First-principles data

- decomposition of surface-bound CH3CH2OH to surface-bound CH2CH2OH and H on Ru(0001) with 5.9 coadsorbed Cl atoms per nm², 1.02 nm² cell: harmonic transition-state theory on r2SCAN+rVV10//rev-vdW-DF2 (remark: the same calculation in rev-vdW-DF2 missed its lab check on clean surfaces' barriers; the barrier may be too high, as the path starts above the reactants' lowest state; any barrier to entering the layer is left out) log₁₀ of the reaction probability per gas-surface collision at 300 °C, without blocking by the layer -1.4